compound & symmetry & functional & density [g/cm³] & mean distance to the nearest neighbour [Å] & lattice constant a [Å] & lattice constant c [Å] & mean distance from the Sb site to its 4 nearest neighbours [Å] \\
\hline
Ga$_3$AlP$_2$Sb$_2$ & P3m1 & DFT-PBEsol & 4.655 & 2.454 & 4.074 & 13.44 & 2.582 \\